DFT results

compound, symmetry, case, functional, remark, result
reaction Cu(Cp)* + H* → Cu* + CpH* on Al/Cu-terminated η2-CuAl(001) (axes b < c < a), -, -, harmonic transition-state theory on RPBE//rev-vdW-DF2, "the saddle is only one stage's, and another may be higher; DFT didn't follow the whole path", "log₁₀(k_1/s⁻¹), forward step, per site with θ = 1 for each adsorbed reactant, T = 200 °C -4.0; log₁₀(k_1/s⁻¹), forward step, per site with θ = 1 for each adsorbed reactant, T = 300 °C -1.4; log₁₀(k_1/s⁻¹), forward step, per site with θ = 1 for each adsorbed reactant, T = 400 °C 0.5; log10(k_rev/s⁻¹) at 300 °C, per site at unit coverages 2.2"
"one Nb adatom at the A step of Co(0001), the step with a square microfacet", -, -, r2SCAN+rVV10, -, "total-energy difference, adatom at the base of the step minus adatom on the terrace -0.644 eV"
tetragonal niobium phosphide, I41md, "suspended (112)-oriented film, 1.09 nm in thickness,, non-symmetric slab, 10 layers of atoms, niobium-terminated upper face decorated with ordered fluorine adatoms at an areal density of 3.4 nm⁻²", PBEsol + non-self-consistent spin-orbit coupling on rescaled r2SCAN geometries, functionals differ widely on its moments, Fermi-level DOS normalized per conductor atom 0.477 states/(eV atom)
"hydroxylated bixbyite In2O3(111), with 3.4 bridging OH per nm²", -, "N atom (in C8H25HfN4; bonded to 2 C and Hf, and to In of the surface) of reacted Hf(NMe2)4 (turned into C8H25HfN4 (with H from the slab, on In and O)), coverage 0.56 per nm²", PBEsol ΔSCF on r2SCAN+rVV10 geometries, "its lab check passed, but had no case like this; other products may be lower", "E_B(N 1s) (adsorbate-free surface E_vac = 0, calibrated to one experimental line) 402.26 eV"